Simulation summary

bare, unpassivated amorphous HfO₂, surface Hf atom (bonded to 6 O; 1.3 Å below the surface's top heavy atom; one of 2 alike) / r2SCAN+rVV10 (remark: one small patch, and a learned potential made the glass) / d_min(Hf–O): 1.97 angstrom / maximum Hf–O bond length: 2.28 angstrom